According to r2SCAN meta-GGA, Sc4Pt2PdNi (R-3m) (at 8 GPa) has a lattice parameter a of 4.530 Å, a c-axis length of 22.18 Å, a mass per unit volume of 9.291 g/cm3 and a mean nearest-neighbor separation of 2.731 Å.